Computed values

| Crystal | Symmetry | Case | Theory | Remark | E_surf [J/m²] |
|---|---|---|---|---|---|
| barium fluorotitanate | R-3m, No. 166 | (11-20) surface plane, t_film = 14.8 Å | r2SCAN meta-GGA | - | 0.26 |
| Ir2Co2NiAl5 | P2/m, No. 10 | (110) surface plane, t_film = 7.9 Å | BEEF-vdW | doubtful: it includes the strain energy of another functional's geometry | 2.57 |
| Nb6Mo5Mn | Immm | (001) surface, 13.4 Å film | HSE06 hybrid DFT | doubtful: it includes the strain energy of another functional's geometry | 2.90 |
| Co2Pt2NiAl | C2/m, No. 12 | (010) surface plane, t_film = 3.7 Å | MACE-MPA-0 (machine-learned potential) | - | 1.93 |
| K2MnHgCl6 | P-1 | (110) surface, 7.2 Å film | HSE06 hybrid DFT | not the ground state | 0.03 |
| Ti5WRu4 | P4/mmm, No. 123 | (110) surface plane, t_film = 8.6 Å | optB88-vdW | doubtful: it includes the strain energy of another functional's geometry | 2.82 |
| Sc2IrCo | Fm-3m, No. 225 | (110) surface plane, t_film = 8.9 Å | DFT (PBEsol) | - | 2.01 |
| CoPt3 | I4/mmm, No. 139 | (100) surface plane, t_film = 5.7 Å | MEAM (force field) | - | 2.31 |
| CsNaZnS2 | C2/c | (001) surface, 8.2 Å film | DFT-LDA | doubtful: it includes the strain energy of another functional's geometry | 0.43 |
| V7W2Mo2 | C2/m, No. 12 | (001) surface plane, t_film = 17.1 Å | HSE06 hybrid DFT | doubtful: it includes the strain energy of another functional's geometry | 3.02 |
| VCrFe2 | F-43m, No. 216 | (110) surface plane, t_film = 4.0 Å | r²SCAN+SOC | doubtful: it includes the strain energy of another functional's geometry | 2.79 |
| Y2HfP3 | I4/mmm, No. 139 | (001) surface plane, t_film = 16.3 Å | SevenNet-l3i5 (machine-learned potential) | - | 0.75 |
| YZr4Ru5 | P4/mmm, No. 123 | (101) surface plane, t_film = 9.6 Å | r2SCAN meta-GGA | - | 2.49 |
| CsI2Br | Pnma | (010) surface, 13.1 Å film | r2SCAN meta-GGA | - | 0.08 |
| low-cristobalite AlPO4 | C2221 | (110) surface, 5.1 Å film | DFT (PBEsol) | - | 0.56 |
| Ru2CoNi2Al5 | P4mm, No. 99 | (110) surface plane, t_film = 4.2 Å | r2SCAN meta-GGA | - | 2.29 |
| FrGaSSe | P-1 | (100) surface, 16.6 Å film | HSE06 hybrid DFT | - | 0.32 |
| GaTaO4 | C2/m | (100) surface, 12.0 Å film | r2SCAN meta-GGA | - | 1.93 |
| Ca2Pt2Cd | Immm | (010) surface, 11.6 Å film | BEEF-vdW | doubtful: it includes the strain energy of another functional's geometry | 0.93 |
| SrTeF6 | C2/m, No. 12 | (010) surface plane, t_film = 9.5 Å | DFT (PBEsol) | - | 0.41 |
| MgHfZrAg | P4mm, No. 99 | (110) surface plane, t_film = 6.7 Å | HSE06 hybrid DFT | doubtful: it includes the strain energy of another functional's geometry | 1.65 |
| Ag2Sn3Se8 | C2/m, No. 12 | (100) surface plane, t_film = 12.5 Å | HISS | doubtful: it includes the strain energy of another functional's geometry | -0.03 |
| CsSrBiBr6 | P312, No. 149 | (11-20) surface plane, t_film = 15.3 Å | optB88-vdW | doubtful: it includes the strain energy of another functional's geometry | 0.21 |
| germanium ditelluride | I-42d, No. 122 | (110) surface plane, t_film = 16.4 Å | DFT (PBEsol) | - | 0.37 |